First-principles data

Sr(NO2)2·H2O in P21 | DFT (r2SCAN) | computed band gap: 2.73 eV
HoP3O9 in Cc | hybrid DFT (HSE06) (remark: 4f levels left out) | computed band gap: 7.64 eV